First-principles data

InLa2Ni2 (space group P4/mbm, No. 127) by r²SCAN -> shear modulus 27 GPa, Young's modulus 71 GPa
AuRbS (space group Cmcm, No. 63) by r2SCAN+rVV10 -> shear modulus 10 GPa, Young's modulus 25 GPa
AsOTmZn (space group P4/nmm, No. 129) by r²SCAN -> shear modulus 40 GPa, Young's modulus 104 GPa
BeNi2Si (space group Fm-3m, No. 225) by r²SCAN -> shear modulus 81 GPa, Young's modulus 217 GPa
Dy3Ga2Ni6 (space group Im-3m, No. 229) by r2SCAN+rVV10 -> shear modulus 60 GPa, Young's modulus 154 GPa
Ag2MgSiSe4 (space group Pc) by r²SCAN -> shear modulus 15 GPa, Young's modulus 40 GPa
In5Sb3SnTe (space group P1, No. 1) by r²SCAN -> shear modulus 20 GPa, Young's modulus 51 GPa
FeSc3 (space group Cmcm, No. 63) by r²SCAN -> shear modulus 35 GPa, Young's modulus 89 GPa
Mg2ZnTe3 (space group Cmc21) by r²SCAN -> shear modulus 16 GPa, Young's modulus 42 GPa
Hf2Re2W3 (space group I4/mmm, No. 139) by r²SCAN -> shear modulus 120 GPa, Young's modulus 309 GPa
Mg2O8Ru3 (space group C2/m, No. 12) by r2SCAN+U -> shear modulus 52 GPa, Young's modulus 139 GPa
Al3Ba3N5 (space group P-1, No. 2) by r²SCAN -> shear modulus 47 GPa, Young's modulus 121 GPa